DFT results

crystal  space group  method  bare conduction-electron plasma energy Ep [eV]  lowest principal unscreened plasma frequency [eV]  lowest plasmon excitation energy [eV]  solar absorptance of an opaque sample [%]  daylight transmission at 10 nm thickness [%]  spectral width of the hyperbolic regime [eV]
TaV5W4  P4/mmm  r²SCAN  6.50  5.32  16.33  36  18  0.00
Sc4RuCu2Zn  R-3m  r²SCAN  4.21  4.09  13.18  43  32  0.00
CaNiGe3  Cmmm  r²SCAN  4.30  2.53  15.92  46  29  0.00
tetragonal Tc3Nb2Ta  P4/mmm, no. 123  r²SCAN  5.62  5.39  10.94  40  10  0.00